First-principles data

Sn incorporated on the Zr sublattice (Sn$_\text{Zr}$) in monoclinic zirconium(IV) oxide (charge -1, spin 1/2, about C1 symmetry) was studied in DD-PBE0 on HSE06 geometries (remark: this charge is never the stable one), where its spin population summed over all O atoms equals 0.49 electrons, its spin population summed over all Sn atoms equals 0.39 electrons and its spin population summed over all Zr atoms equals 0.12 electrons.
Within r²SCAN on HSE06 geometries, the Zr–Zr complex (Zr$_\text{Si}$–Zr$_\text{Si}$) in alpha-quartz silicon(IV) oxide (charge -1, spin 1/2, about C1 symmetry) (remark: a lower, rearranged state exists) is found to have a spin population summed over all O atoms of 0.31 electrons, a spin population summed over all Si atoms of 0.01 electrons and a spin population summed over all Zr atoms of 0.67 electrons.
Pd incorporated on the Sn sublattice (Pd$_\text{Sn}$) in tetragonal rutile tin(IV) oxide (charge -1, spin 1/2, about C2h symmetry) was studied in r²SCAN on HSE06 geometries, where its spin population summed over all O atoms equals 0.34 electrons, its spin population summed over all Pd atoms equals 0.64 electrons and its spin population summed over all Sn atoms equals 0.02 electrons.
Tc incorporated on the Ti sublattice (Tc$_\text{Ti}$) in rutile titanium(IV) oxide [#136] (charge +1, spin 1, about C2 symmetry) was studied in r²SCAN on HSE06 geometries, where its spin population summed over all O atoms equals 0.36 electrons, its spin population summed over all Tc atoms equals 1.49 electrons and its spin population summed over all Ti atoms equals 0.15 electrons.
Within PBEsol on HSE06 geometries, an oxygen–silicon divacancy (Vac$_\text{O}$–Vac$_\text{Si}$) in zircon-type ZrSiO$_{4}$ (charge -3, spin 1/2, about Cs symmetry) is found to have a spin population summed over all O atoms of 0.29 electrons, a spin population summed over all Si atoms of 0.02 electrons and a spin population summed over all Zr atoms of 0.69 electrons.